Relaxed structures from a DFT study of interstitial H in amorphous In-Si-Zn oxide (In:Si:Zn = 3:1:2)

They can include metastable forms and reference structures, such as a clean host or a free molecule. Learned potentials proposed many of the starting structures, and made any amorphous part.

A periodic cell (HIn30O85Si10Zn20, charge +1), relaxed in r2SCAN:
146
Lattice="12.2316 0 0 0 12.2316 0 0 0 12.2316" pbc="T T T"
O 11.423 11.748 0.149
O 5.525 3.424 0.242
Zn 7.149 10.046 0.213
Zn 8.166 0.672 0.32
Zn 10.992 1.49 0.327
Zn 3.787 4.467 0.345
O 10.671 3.443 0.412
O 8.014 4.929 0.497
Zn 8.677 6.741 0.524
O 3.883 8.953 0.455
O 10.768 9.217 0.546
Si 11.735 4.616 0.562
O 4.895 6.274 0.62
O 2.946 2.622 0.756
O 1.177 7.538 0.799
O 0.753 1.401 1.046
In 4.899 1.569 1.067
O 6.464 0.188 1.179
O 11.072 5.961 1.189
Zn 0.699 11.167 1.224
O 0.833 4.102 1.364
O 9.481 1.35 1.59
Si 1.577 2.684 1.667
In 6.325 4.809 1.726
O 3.697 11.803 1.748
Zn 9.147 3.365 1.764
O 6.371 9.595 1.963
Si 1.083 8.015 2.34
O 8.977 7.516 2.4
O 1.624 9.581 2.447
In 4.217 9.805 2.383
O 3.995 4.605 2.455
In 4.127 6.636 2.578
In 10.229 9.276 2.679
O 7.509 3.523 2.819
O 11.529 11.032 2.753
In 6.853 11.458 2.989
O 11.841 7.881 3.05
Zn 7.114 8.067 3.076
O 1.963 2.551 3.221
O 2.027 7.014 3.207
O 8.754 10.644 3.201
In 9.982 0.208 3.272
O 4.807 1.872 3.273
O 10.396 4.126 3.346
In 10.385 6.209 3.341
O 6.266 6.266 3.274
O 4.379 8.269 3.686
In 3.671 0.264 3.908
Zn 0.799 10.691 3.887
O 11.305 1.702 3.957
O 7.924 0.769 4.059
O 5.106 10.967 4.116
In 6.631 2.446 4.274
In 3.48 3.731 4.257
Si 10.796 3.127 4.588
Zn 0.909 1.788 4.716
O 1.778 12.159 4.656
O 6.987 8.623 4.938
O 10.111 9.153 4.952
Zn 6.355 5.726 5.107
O 5.335 3.942 5.22
In 1.893 7.535 5.244
Zn 8.236 9.985 5.244
O 12.121 3.597 5.42
O 9.773 6.191 5.35
O 9.468 2.851 5.533
O 3.098 5.666 5.455
In 5.065 9.142 5.524
O 2.88 9.354 5.482
O 10.237 11.785 5.484
O 0.194 10.15 5.662
O 2.532 2.556 5.782
Si 10.832 10.326 5.888
O 4.048 0.382 6.112
In 8.62 0.854 6.134
O 6.7 1.822 6.322
Zn 9.134 4.645 6.378
O 5.268 6.952 6.427
O 0.301 7.192 6.428
O 7.506 11.261 6.489
In 1.975 10.796 6.613
O 7.24 4.987 6.785
Si 3.887 6.128 6.804
In 10.416 7.59 6.752
Zn 5.843 12.229 6.758
Si 3.149 1.523 6.851
In 5.744 3.426 7.327
Zn 0.12 4.057 7.286
O 10.296 9.74 7.317
O 1.878 0.603 7.431
O 2.895 7.225 7.508
O 4.807 9.912 7.498
O 10.488 4.387 7.813
O 4.36 5.044 7.91
O 11.813 11.774 7.943
O 3.924 2.24 8.039
O 12.091 2.227 8.133
O 9.06 1 8.224
In 6.688 6.475 8.196
Si 0.503 0.788 8.349
O 8.708 7.06 8.264
O 1.908 9.762 8.445
In 0.98 7.271 8.473
Zn 3.674 8.778 8.569
O 11.202 7.308 8.727
In 9.915 11.306 8.723
O 5.937 0.138 8.757
O 1.076 5.062 8.85
In 6.269 10.337 8.968
In 10.144 2.635 9.085
O 6.218 2.888 9.276
O 6.43 8.237 9.285
Zn 7.437 1.216 9.389
In 10.033 5.74 9.382
O 8.284 10.339 9.455
Zn 4.816 1.517 9.646
O 0.959 0.338 9.848
Zn 4.171 5.618 9.803
O 8.992 4.1 9.981
In 8.526 8.375 9.988
O 6.105 5.686 10.143
In 0.772 10.39 10.084
O 3.767 7.617 10.154
H 11.541 0.89 10.396
Si 1.315 4.494 10.378
O 10.861 10.247 10.376
O 10.639 1.218 10.546
O 0.916 8.242 10.48
O 1.186 2.93 10.573
In 7.152 3.864 10.99
O 2.748 5.045 10.971
O 5.685 10.214 11.049
O 7.799 1.814 11.134
O 9.791 7.034 11.078
O 4.038 0.809 11.264
O 0.063 5.199 11.296
In 5.539 7.735 11.347
In 1.962 1.227 11.458
Zn 2.522 7.989 11.652
In 11.666 7.491 11.829
O 1.872 11.098 11.802
O 7.517 8.145 11.904
Si 10.402 10.594 11.941
In 3.987 10.979 11.914
O 8.857 10.998 12.196

A periodic cell (HIn30O85Si10Zn20, charge +1), relaxed in HSE06:
146
Lattice="12.2316 0 0 0 12.2316 0 0 0 12.2316" pbc="T T T"
Zn 7.16 10.032 0.188
O 11.435 11.743 0.171
Zn 8.171 0.682 0.317
O 5.529 3.423 0.259
Zn 3.796 4.476 0.346
Zn 11.013 1.5 0.36
O 10.671 3.46 0.443
O 7.984 4.938 0.493
Zn 8.692 6.733 0.517
O 3.888 8.964 0.453
O 10.777 9.225 0.542
Si 11.732 4.633 0.553
O 4.889 6.28 0.628
O 2.959 2.636 0.763
O 1.163 7.556 0.785
O 0.76 1.452 1.024
In 4.896 1.571 1.068
O 6.474 0.226 1.206
O 11.068 5.977 1.172
Zn 0.687 11.041 1.192
O 0.846 4.142 1.339
O 9.485 1.345 1.602
Si 1.581 2.724 1.65
In 6.323 4.809 1.735
O 3.734 11.78 1.739
Zn 9.15 3.355 1.794
O 6.419 9.606 1.96
Si 1.064 8.018 2.329
O 8.995 7.516 2.408
O 1.561 9.59 2.427
In 4.307 9.807 2.35
O 4.009 4.624 2.472
In 4.132 6.646 2.58
In 10.228 9.278 2.688
O 7.497 3.529 2.835
O 11.493 11.025 2.767
O 11.83 7.863 3.045
In 6.878 11.473 2.983
Zn 7.136 8.062 3.094
O 1.942 2.612 3.207
O 2.031 7.047 3.197
O 8.757 10.645 3.222
In 9.977 0.207 3.284
O 4.795 1.86 3.279
In 10.391 6.21 3.347
O 6.263 6.27 3.274
O 10.398 4.135 3.371
O 4.384 8.289 3.665
In 3.694 0.234 3.901
Zn 0.776 10.714 3.885
O 11.29 1.701 3.967
O 7.927 0.776 4.068
O 5.141 10.971 4.104
In 3.488 3.724 4.246
In 6.62 2.435 4.271
Si 10.792 3.123 4.602
O 1.8 12.165 4.612
Zn 0.916 1.793 4.681
O 6.989 8.636 4.945
O 10.133 9.163 4.963
Zn 6.327 5.713 5.11
O 5.331 3.929 5.218
In 1.909 7.539 5.234
Zn 8.245 9.993 5.258
O 12.115 3.58 5.435
O 9.8 6.196 5.359
O 9.464 2.853 5.541
O 3.099 5.684 5.451
In 5.073 9.14 5.516
O 2.898 9.34 5.505
O 10.227 11.788 5.506
O 2.561 2.531 5.748
O 0.205 10.195 5.675
Si 10.843 10.338 5.898
O 4.017 0.32 6.13
In 8.613 0.862 6.145
O 6.685 1.818 6.316
Zn 9.128 4.651 6.384
O 5.261 6.945 6.44
O 0.325 7.245 6.424
O 7.52 11.279 6.494
In 2.002 10.808 6.599
In 10.44 7.597 6.74
Si 3.138 1.499 6.833
O 7.224 4.983 6.796
Si 3.88 6.126 6.807
Zn 5.84 12.221 6.776
In 5.735 3.419 7.324
Zn 0.087 4.016 7.308
O 10.308 9.733 7.319
O 1.836 0.617 7.4
O 2.89 7.208 7.532
O 4.858 9.884 7.492
O 10.462 4.362 7.837
O 4.343 5.026 7.895
O 3.92 2.212 8.014
O 11.797 11.767 7.978
O 9.059 0.992 8.24
O 12.06 2.212 8.165
In 6.682 6.471 8.199
O 8.692 7.052 8.274
Si 0.489 0.783 8.36
O 1.964 9.844 8.448
In 0.97 7.212 8.467
Zn 3.667 8.785 8.553
O 11.199 7.254 8.691
In 9.9 11.288 8.716
O 5.932 0.118 8.772
O 1.079 5.044 8.853
In 6.27 10.324 8.987
In 10.121 2.625 9.12
O 6.199 2.882 9.271
O 6.427 8.225 9.296
Zn 7.421 1.218 9.386
In 10.002 5.734 9.375
O 8.286 10.309 9.446
Zn 4.796 1.501 9.635
O 0.973 0.343 9.847
Zn 4.151 5.625 9.78
O 8.98 4.101 9.995
In 8.505 8.355 9.985
O 6.088 5.676 10.129
In 0.775 10.398 10.051
O 3.776 7.627 10.158
H 11.544 0.906 10.411
Si 1.318 4.491 10.384
O 0.907 8.239 10.441
O 10.877 10.274 10.378
O 10.658 1.251 10.585
O 1.216 2.93 10.574
In 7.139 3.858 10.992
O 2.743 5.055 10.971
O 7.787 1.82 11.13
O 9.8 7.048 11.06
O 5.68 10.233 11.052
O 4.019 0.808 11.273
O 0.053 5.193 11.281
In 5.54 7.702 11.338
In 1.954 1.227 11.466
Zn 2.519 8.002 11.64
In 11.665 7.505 11.81
O 1.872 11.068 11.774
O 7.506 8.127 11.892
Si 10.412 10.604 11.94
In 3.974 10.978 11.902
O 8.866 11.001 12.186

A periodic cell (In30O85Si10Zn20), relaxed in r2SCAN:
145
Lattice="12.2316 0 0 0 12.2316 0 0 0 12.2316" pbc="T T T"
O 11.326 11.781 0.154
Zn 8.097 0.628 0.327
O 5.535 3.45 0.257
O 10.673 3.406 0.299
Zn 7.108 10.024 0.292
Zn 3.797 4.49 0.371
Si 11.722 4.585 0.524
O 8.037 4.948 0.499
Zn 8.71 6.762 0.521
O 3.869 8.959 0.546
O 4.927 6.299 0.645
O 10.751 9.205 0.618
O 2.95 2.66 0.782
O 1.183 7.553 0.854
O 0.813 1.351 1.092
In 4.906 1.594 1.088
O 6.424 0.154 1.216
O 11.053 5.922 1.174
Zn 0.639 11.499 1.269
O 0.793 4.062 1.358
O 9.479 1.359 1.497
Si 1.577 2.676 1.695
Zn 9.164 3.345 1.723
In 6.347 4.837 1.735
O 3.67 11.803 1.818
O 6.318 9.572 2.038
O 8.993 7.523 2.427
Si 1.103 7.965 2.413
O 4.024 4.626 2.474
In 4.118 9.784 2.495
In 4.147 6.66 2.601
In 10.259 9.289 2.733
O 1.721 9.472 2.658
O 7.529 3.535 2.804
O 11.57 11.063 2.755
In 6.834 11.44 3.043
O 11.838 7.862 3.084
Zn 7.147 8.073 3.096
In 9.982 0.244 3.204
O 2.001 6.885 3.238
O 8.771 10.664 3.18
O 4.811 1.895 3.28
O 1.964 2.597 3.251
O 10.4 4.129 3.316
In 10.398 6.203 3.349
O 6.272 6.293 3.294
O 4.256 8.234 3.835
In 3.664 0.295 3.938
O 11.292 1.72 3.935
Zn 0.832 10.703 3.906
O 7.923 0.801 4.011
O 5.075 10.962 4.153
In 6.632 2.483 4.269
In 3.484 3.777 4.283
Si 10.783 3.138 4.572
Zn 0.901 1.817 4.74
O 1.758 12.215 4.652
O 6.971 8.617 4.958
O 10.095 9.204 5.015
Zn 6.362 5.776 5.141
O 5.353 3.988 5.227
In 2.001 7.602 5.235
Zn 8.232 9.964 5.285
O 12.106 3.597 5.419
O 9.832 6.222 5.374
O 9.447 2.892 5.505
O 3.133 5.701 5.501
O 10.229 11.847 5.474
In 5.076 9.203 5.595
O 2.887 9.456 5.602
O 0.151 10.218 5.675
O 2.531 2.632 5.816
Si 10.798 10.407 5.955
O 4.073 0.476 6.095
In 8.592 0.858 6.093
O 6.685 1.854 6.307
Zn 9.163 4.675 6.391
O 0.376 7.325 6.425
O 7.429 11.287 6.392
O 5.302 6.978 6.488
In 1.851 10.821 6.718
Zn 5.822 0.035 6.793
O 7.266 5.021 6.812
In 10.476 7.664 6.757
Si 3.147 1.571 6.862
Si 3.918 6.152 6.853
In 5.759 3.451 7.339
Zn 0.154 4.055 7.296
O 1.875 0.643 7.397
O 10.275 9.855 7.391
O 2.946 7.254 7.562
O 4.849 9.944 7.576
O 10.52 4.394 7.821
O 4.375 5.05 7.942
O 11.92 11.759 8.041
O 8.993 1.08 8.135
O 3.924 2.257 8.071
O 12.163 2.252 8.156
In 6.738 6.523 8.228
O 8.749 7.115 8.273
Si 0.561 0.819 8.45
In 1.016 7.355 8.485
O 1.879 9.715 8.512
Zn 3.694 8.819 8.618
O 11.238 7.316 8.716
O 5.946 0.176 8.783
O 1.112 5.101 8.852
In 10.001 11.532 8.937
In 10.172 2.626 9.072
In 6.296 10.386 9.052
O 6.212 2.921 9.296
O 6.5 8.283 9.327
Zn 7.462 1.278 9.376
In 10.05 5.76 9.377
O 8.323 10.436 9.453
Zn 4.816 1.532 9.681
O 1.251 0.307 9.825
Zn 4.184 5.65 9.822
O 8.996 4.114 9.96
In 8.621 8.475 9.983
O 6.121 5.723 10.163
O 3.796 7.651 10.203
In 0.764 10.426 10.161
O 10.614 1.011 10.254
Si 1.334 4.527 10.376
O 10.849 10.154 10.449
O 0.93 8.253 10.537
O 1.192 2.964 10.586
In 7.169 3.885 10.998
O 2.766 5.066 10.99
O 9.821 7.063 11.071
O 5.652 10.216 11.111
O 7.76 1.818 11.164
O 4.062 0.82 11.326
O 0.079 5.223 11.294
In 5.588 7.743 11.353
In 1.977 1.275 11.477
Zn 2.533 8.024 11.702
In 11.683 7.505 11.871
O 7.559 8.171 11.917
O 1.831 11.102 11.913
Si 10.372 10.561 11.994
In 3.957 10.987 12.01
Zn 10.76 1.457 12.147
O 8.817 10.957 12.224

A periodic cell (HIn30O85Si10Zn20, charge -1), relaxed in r2SCAN:
146
Lattice="12.2316 0 0 0 12.2316 0 0 0 12.2316" pbc="T T T"
Zn 7.193 9.98 0.03
O 5.539 3.342 0.241
Zn 11 1.419 0.298
O 10.578 3.411 0.409
Zn 3.8 4.457 0.356
Si 11.637 4.591 0.432
O 7.85 5.036 0.421
Zn 8.598 6.835 0.376
O 11.487 11.653 0.508
Zn 8.082 0.673 0.596
O 4.755 6.275 0.614
O 2.937 2.648 0.78
O 1.207 7.375 0.758
O 10.801 9.1 0.762
In 4.818 1.443 1.052
O 0.687 1.533 1.078
O 0.815 4.209 1.142
O 10.98 5.927 1.082
Si 1.533 2.831 1.607
O 6.56 0.512 1.709
O 9.569 1.28 1.683
Zn 0.847 11.314 1.698
O 3.843 11.825 1.742
In 6.327 4.755 1.787
O 6.311 9.67 1.81
Zn 9.225 3.208 1.926
In 4.13 9.792 1.885
O 8.982 7.445 2.332
Si 1.147 7.933 2.286
O 1.714 9.467 2.311
O 4.171 4.589 2.481
In 4.197 6.636 2.656
O 8.902 10.692 2.739
O 7.541 3.488 2.88
Zn 7.193 8.113 2.914
In 10.296 9.176 2.932
O 2.12 6.93 3.138
O 11.945 7.72 3.078
O 1.772 2.948 3.177
O 11.632 10.84 3.17
In 6.942 11.188 3.179
O 4.636 1.899 3.343
In 10.321 6.099 3.271
O 6.307 6.333 3.297
In 10.053 0.077 3.398
O 10.417 4.005 3.366
O 4.356 8.493 3.469
O 1.642 12.219 3.631
In 3.649 0.126 3.831
O 11.249 1.626 4.173
In 6.603 2.193 4.152
In 3.516 3.643 4.213
O 8.011 0.586 4.253
Zn 0.929 10.498 4.327
Zn 0.924 1.662 4.392
O 7.038 9.178 4.548
O 5.265 11.271 4.505
Si 10.739 3.094 4.719
O 9.92 8.867 4.973
Zn 6.423 5.594 5.074
O 5.403 3.882 5.158
In 1.842 7.435 5.161
O 2.418 9.434 5.235
O 3.204 5.686 5.324
O 9.711 6.036 5.277
In 5.095 9.201 5.287
O 11.985 3.706 5.526
O 2.407 2.387 5.585
O 9.372 2.817 5.606
Zn 8.475 9.916 5.666
O 10.037 11.657 5.784
O 3.504 0.075 6.194
O 5.355 7.015 6.243
O 0.367 10.856 6.182
In 8.466 0.768 6.349
O 6.47 1.646 6.262
Zn 9.076 4.596 6.417
O 0.318 6.939 6.369
In 10.521 7.568 6.469
Zn 5.543 12.042 6.535
Si 3.968 6.209 6.665
Si 2.818 1.434 6.812
Si 11.121 10.992 6.816
O 7.342 11.057 6.786
O 7.196 4.983 6.872
In 2.399 10.516 7.079
In 5.669 3.376 7.243
O 4.529 9.912 7.153
O 2.966 7.312 7.343
Zn 12.219 4.113 7.357
O 1.518 0.742 7.501
O 10.545 9.617 7.458
O 3.767 2.234 7.832
O 4.386 5.095 7.766
O 10.354 4.476 7.929
H 1.205 9.192 8.01
O 11.307 12.015 8.1
In 6.698 6.624 8.168
O 8.66 7.293 8.161
O 11.896 2.34 8.304
O 8.745 1.263 8.365
In 0.991 7.258 8.413
Si 0.235 0.863 8.524
O 5.608 0.095 8.587
O 11.151 7.286 8.603
Zn 3.982 8.657 8.661
O 1.111 5.063 8.809
In 6.481 10.397 8.772
O 5.941 8.371 9.028
In 10.019 2.736 9.234
Zn 6.996 1.269 9.292
O 5.942 2.935 9.32
In 9.776 8.841 9.318
O 2.889 10.321 9.346
In 9.774 5.86 9.374
O 8.465 10.402 9.376
Zn 4.47 1.503 9.486
Zn 4.076 5.466 9.668
O 0.868 0.203 9.861
O 8.78 4.181 10.042
O 6.035 5.73 10.047
O 3.66 7.342 10.09
In 9.277 12.112 10.105
Si 1.282 4.428 10.332
In 0.94 10.351 10.321
O 1.227 2.854 10.492
O 0.877 8.195 10.458
O 10.665 1.284 10.594
O 11.01 10.182 10.614
O 5.939 10.585 10.878
O 7.814 1.265 11.027
In 6.959 3.974 10.978
O 2.709 4.954 10.956
O 9.81 7.262 10.957
O 12.169 5.109 11.141
O 3.942 0.855 11.197
In 5.506 7.58 11.242
In 3.941 10.923 11.156
In 1.831 1.137 11.508
Zn 2.513 7.758 11.582
In 11.648 7.473 11.883
O 7.329 8.094 11.929
O 1.915 11.216 12.002
O 8.979 10.999 12.089
O 3.92 9.008 12.206
Si 10.536 10.489 12.201

A periodic cell (HIn30O85Si10Zn20, charge -1), relaxed in HSE06:
146
Lattice="12.2316 0 0 0 12.2316 0 0 0 12.2316" pbc="T T T"
Zn 7.195 9.981 0.013
O 5.548 3.346 0.235
Zn 11.012 1.405 0.308
Zn 3.803 4.462 0.347
Si 11.646 4.578 0.447
O 7.768 5.106 0.395
Zn 8.589 6.865 0.374
O 10.585 3.401 0.453
O 11.51 11.631 0.5
Zn 8.099 0.651 0.596
O 4.692 6.302 0.592
O 2.961 2.649 0.777
O 1.204 7.384 0.765
O 10.816 9.09 0.772
In 4.828 1.442 1.041
O 0.715 1.527 1.048
O 0.828 4.195 1.144
O 10.999 5.917 1.092
Si 1.555 2.819 1.59
O 6.557 0.497 1.682
O 9.583 1.245 1.699
Zn 0.846 11.283 1.696
In 6.329 4.736 1.802
O 6.338 9.688 1.814
O 3.852 11.836 1.753
In 4.18 9.819 1.861
Zn 9.265 3.157 1.993
O 8.996 7.449 2.343
Si 1.14 7.939 2.29
O 1.684 9.472 2.314
O 4.194 4.606 2.486
In 4.194 6.653 2.624
O 8.893 10.685 2.819
O 7.541 3.465 2.871
Zn 7.202 8.117 2.934
In 10.301 9.181 2.941
O 2.125 6.943 3.135
O 11.943 7.712 3.088
O 1.794 2.932 3.159
O 11.617 10.844 3.181
In 6.935 11.214 3.174
O 4.662 1.899 3.341
In 10.331 6.107 3.278
O 6.296 6.334 3.28
In 10.053 0.071 3.43
O 10.423 4.019 3.398
O 4.357 8.51 3.43
O 1.655 12.217 3.643
In 3.651 0.146 3.824
O 11.242 1.634 4.179
In 6.606 2.206 4.176
In 3.531 3.638 4.194
O 8 0.6 4.266
Zn 0.927 10.501 4.328
Zn 0.925 1.666 4.383
O 5.256 11.28 4.489
O 7.014 9.165 4.568
Si 10.741 3.096 4.742
O 9.918 8.864 4.978
Zn 6.378 5.609 5.073
O 5.401 3.88 5.158
In 1.834 7.408 5.155
O 2.387 9.398 5.23
O 3.189 5.682 5.327
O 9.742 6.044 5.283
In 5.071 9.211 5.255
O 2.447 2.376 5.555
O 9.37 2.827 5.614
O 11.989 3.687 5.553
Zn 8.463 9.918 5.648
O 10.038 11.666 5.799
O 3.481 0.061 6.212
O 5.328 7.006 6.243
O 0.373 10.871 6.193
O 6.471 1.658 6.273
In 8.455 0.762 6.362
Zn 9.068 4.612 6.421
O 0.323 6.952 6.373
In 10.544 7.58 6.458
Zn 5.532 12.036 6.553
Si 3.948 6.199 6.667
Si 2.817 1.439 6.804
Si 11.127 11.001 6.823
O 7.344 11.064 6.793
O 7.179 5.002 6.872
O 4.502 9.906 7.105
In 2.397 10.491 7.053
In 5.666 3.385 7.245
Zn 12.186 4.097 7.39
O 2.953 7.292 7.361
O 1.487 0.819 7.483
O 10.564 9.621 7.461
O 3.78 2.226 7.817
O 4.363 5.077 7.755
O 10.319 4.467 7.956
H 1.2 9.187 8.019
In 6.691 6.65 8.148
O 11.306 12.028 8.098
O 8.649 7.288 8.194
O 8.751 1.259 8.367
O 11.862 2.349 8.355
In 0.974 7.253 8.416
Si 0.226 0.879 8.526
O 5.623 0.085 8.597
O 11.137 7.276 8.586
Zn 3.987 8.662 8.637
O 1.094 5.067 8.824
In 6.515 10.404 8.784
O 5.941 8.397 8.982
Zn 7.008 1.283 9.293
In 9.989 2.729 9.265
O 5.954 2.943 9.319
In 9.795 8.831 9.312
O 2.884 10.321 9.319
In 9.754 5.859 9.379
O 8.492 10.389 9.383
Zn 4.481 1.501 9.474
Zn 4.046 5.499 9.643
O 0.874 0.195 9.842
O 6.015 5.761 10.012
O 8.775 4.181 10.081
O 3.676 7.371 10.097
In 9.292 12.095 10.11
Si 1.284 4.419 10.336
In 0.949 10.342 10.302
O 1.271 2.846 10.482
O 0.875 8.185 10.459
O 10.654 1.278 10.609
O 11.03 10.159 10.617
O 2.704 4.964 10.947
O 5.929 10.57 10.864
O 7.826 1.167 11.015
In 6.922 4.05 10.962
O 9.832 7.257 10.955
In 3.94 10.919 11.113
O 3.945 0.845 11.188
O 12.167 5.074 11.152
In 5.495 7.584 11.238
In 1.841 1.121 11.486
Zn 2.522 7.767 11.593
In 11.656 7.463 11.893
O 7.31 8.101 11.904
O 1.932 11.209 11.961
O 9.005 10.97 12.102
O 3.924 9.036 12.206
Si 10.558 10.47 12.199

A periodic cell (In30O85Si10Zn20), relaxed in r2SCAN:
145
Lattice="12.2316 0 0 0 12.2316 0 0 0 12.2316" pbc="T T T"
O 3.889 9.054 0.005
Zn 7.141 10.019 0.01
O 5.543 3.353 0.248
Zn 11.003 1.464 0.274
O 10.613 3.452 0.341
Zn 3.807 4.464 0.362
Si 11.679 4.622 0.442
Zn 8.594 6.843 0.377
O 7.922 4.999 0.469
O 11.435 11.664 0.452
Zn 8.035 0.735 0.55
O 4.801 6.288 0.593
O 1.191 7.467 0.717
O 10.796 9.12 0.74
O 2.928 2.653 0.788
O 0.69 1.509 1.109
In 4.789 1.464 1.097
O 11.011 5.961 1.075
O 0.816 4.199 1.206
Zn 0.76 11.123 1.535
O 6.503 0.425 1.607
O 9.524 1.36 1.604
Si 1.534 2.808 1.649
Zn 9.179 3.321 1.802
In 6.316 4.787 1.785
O 6.293 9.716 1.797
O 3.659 11.912 1.829
In 4.124 9.899 1.902
O 8.981 7.492 2.325
Si 1.137 7.979 2.265
O 1.705 9.515 2.318
O 4.144 4.65 2.475
In 4.203 6.705 2.603
O 8.929 10.742 2.704
O 7.528 3.513 2.861
Zn 7.182 8.157 2.896
In 10.308 9.226 2.923
O 2.118 6.99 3.116
O 11.939 7.772 3.058
O 11.692 10.906 3.127
O 1.831 2.893 3.213
In 6.956 11.226 3.175
In 10.067 0.147 3.289
O 10.382 4.074 3.306
In 10.328 6.158 3.251
O 6.3 6.379 3.285
O 4.69 1.962 3.36
O 4.347 8.544 3.443
In 3.632 0.241 3.899
O 11.21 1.685 4.055
O 8.034 0.624 4.229
In 6.646 2.275 4.205
In 3.532 3.716 4.223
O 1.669 0.148 4.274
Zn 0.889 10.637 4.408
O 7.038 9.237 4.526
O 5.265 11.334 4.485
Zn 0.872 1.881 4.611
Si 10.692 3.128 4.624
O 9.941 8.926 4.961
Zn 6.383 5.677 5.076
In 1.911 7.59 5.128
O 5.397 3.952 5.187
O 9.83 6.058 5.29
In 5.079 9.283 5.266
O 2.595 9.562 5.256
O 3.172 5.794 5.357
O 12.003 3.627 5.452
O 9.357 2.879 5.555
O 2.454 2.643 5.744
Zn 8.483 9.945 5.652
O 10.193 11.715 5.801
O 5.318 7.117 6.238
O 3.7 0.316 6.264
In 8.575 0.807 6.306
O 6.572 1.752 6.299
Zn 9.086 4.647 6.408
O 0.397 7.164 6.385
O 0.42 10.555 6.351
In 10.559 7.63 6.46
Zn 5.668 12.155 6.514
Si 3.95 6.303 6.688
O 7.207 5.053 6.846
O 7.414 11.137 6.753
Si 2.889 1.603 6.881
Si 11.154 10.939 6.863
In 2.566 10.785 6.991
O 4.628 10.015 7.187
In 5.675 3.453 7.267
Zn 12.222 4.024 7.301
O 1.587 0.744 7.441
O 2.931 7.392 7.409
O 10.431 9.626 7.487
O 4.42 5.204 7.784
O 10.391 4.456 7.907
O 3.754 2.365 7.993
O 11.424 11.94 8.148
In 6.691 6.638 8.179
O 8.661 7.285 8.165
O 8.83 1.272 8.335
O 11.932 2.303 8.258
In 0.99 7.089 8.436
Si 0.309 0.851 8.501
O 5.652 0.158 8.593
O 11.165 7.29 8.583
Zn 3.981 8.673 8.628
In 6.446 10.422 8.711
O 1.117 4.977 8.796
O 5.931 8.377 9.006
O 2.658 10.24 9.115
Zn 7.064 1.346 9.195
In 10.074 2.737 9.255
O 5.992 2.988 9.325
In 9.787 5.853 9.34
In 9.679 8.826 9.331
O 8.4 10.417 9.397
Zn 4.546 1.54 9.559
Zn 4.133 5.486 9.71
O 0.97 0.249 9.843
O 8.815 4.183 10.032
O 6.078 5.752 10.081
O 3.671 7.374 10.111
In 9.252 12.127 10.086
Si 1.302 4.407 10.347
O 0.878 8.221 10.338
In 0.821 10.4 10.263
O 10.695 1.252 10.574
O 1.146 2.852 10.56
O 10.945 10.174 10.587
O 5.839 10.503 10.813
O 2.751 4.906 10.929
O 9.804 7.256 10.936
O 7.823 1.33 10.978
In 7.001 3.972 10.997
In 3.863 10.891 11.081
O 3.926 0.811 11.213
O 0.017 5.174 11.169
In 5.52 7.634 11.233
In 1.838 1.153 11.545
Zn 2.5 7.831 11.554
In 11.643 7.486 11.837
O 7.347 8.125 11.931
O 1.871 11.16 11.934
O 8.925 11.013 12.067
Si 10.47 10.494 12.175
